DFT results

| Formula | Space group | System | Functional | Remark | Result |
|---|---|---|---|---|---|
| Bi2GaSbTe6 | P1 | - | PET-OMat-S (machine-learned potential) | doubtful: it includes the strain energy of another functional's geometry | E_rel (reference: Pm ordering, 30% unlike pairs) -16.42 meV/atom |
| V3Se4 | P-1 | -1.5% uniaxial strain along [001] | GGA-PBEsol | - | magnetic moment per atom 0.00 μB per atom |
| Fe6GaIn | P4/mmm | - | GGA-PBEsol | - | near-Fermi-level density of states (DOS, window half-width ≈ 0.2 eV) 0.463 states/eV per atom; DOS spin polarization near E_F -32.34 %; modulus of rigidity (Hill average) 69.86 GPa; Young's modulus (Voigt–Reuss–Hill average) 185.8 GPa; elastic stiffness constant C11 225.8 GPa; elastic stiffness constant C12 158.2 GPa |
| CaLa2RhO6 | R-3 | - | r²SCAN | - | lowest Γ-point phonon frequency excluding acoustic modes (imaginary reported as negative) -971.3 cm^-1 |
| SrPbSn2O6 (strontium lead tin oxide) | I-42m, No. 121 | - | HSE06+BSE | - | reflectivity at 589 nm 15.81 %; refractive index n (λ = 589 nm) 2.320 |
| Ag3VO4 (silver orthovanadate) | P-43m, No. 215 | - | AM05 | - | enthalpy of formation -1.07 eV atom⁻¹ |
| U2Cu4As5 (uranium copper arsenide) | I4/mmm, No. 139 | - | r²SCAN | - | near-Fermi-level density of states (DOS, window half-width ≈ 0.4 eV) 0.580 states/eV per atom; DOS spin polarization near E_F 55.59 %; highest spin magnetic moment among all atomic sites 2.180 Bohr magnetons |
| C46H26Br6N8O12 | P-1 | - | DD-r²SCANH | - | theoretical direct band gap 3.389 eV |